Calculated properties

| compound | symmetry | method | result |
|---|---|---|---|
| (C6H4O2)(C6I2F4) | P-1 | DFT-HSE06 | theoretical minimum direct band gap 2.08 eV; bandgap calculated with spin–orbit coupling (SOC) 1.87 eV; theoretical lowest direct energy gap with spin–orbit effects 2.01 eV |
| C<sub>8</sub>H<sub>16</sub>Mn<sub>3</sub>N<sub>6</sub>O<sub>16</sub> | P-1, no. 2 | DFT-HSE06 | theoretical minimum direct band gap 3.78 eV |
| (H<sub>3</sub>O)LiSO<sub>4</sub> | Pna2<sub>1</sub>, no. 33 | DFT-HSE06 | theoretical minimum direct band gap 7.69 eV; bandgap calculated with spin–orbit coupling (SOC) 7.69 eV |
| Li<sub>4</sub>CoIrO<sub>6</sub> | C2, no. 5 | DFT-HSE06 | theoretical minimum direct band gap 1.56 eV |
| MgZnW<sub>2</sub>N<sub>4</sub> | P-3m1, no. 164 | DFT-HSE06 | theoretical minimum direct band gap 2.64 eV; bandgap calculated with spin–orbit coupling (SOC) 1.22 eV; theoretical lowest direct energy gap with spin–orbit effects 2.44 eV |
| K<sub>2</sub>SeBr<sub>2</sub>Cl<sub>4</sub> | I4/mmm, no. 139 | DFT-HSE06 | theoretical minimum direct band gap 3.04 eV; bandgap calculated with spin–orbit coupling (SOC) 2.53 eV |
| Sr<sub>2</sub>NiAsO<sub>6</sub> | Fm-3m, no. 225 | DFT-HSE06 | theoretical minimum direct band gap 0.45 eV |
| CsS<sub>2</sub> | I-42d, no. 122 | DFT-HSE06 | theoretical minimum direct band gap 2.82 eV; bandgap calculated with spin–orbit coupling (SOC) 2.80 eV |